First-principles data

[RPBE] F at the Σ13 (510)[001] symmetric tilt grain boundary in bcc Mo, 1.32 solute atoms per nm² (remark: the same calculation in r2SCAN missed its lab check): segregation energy from its most stable site in bulk Mo (negative if bound) (most stable site) = -2.70 eV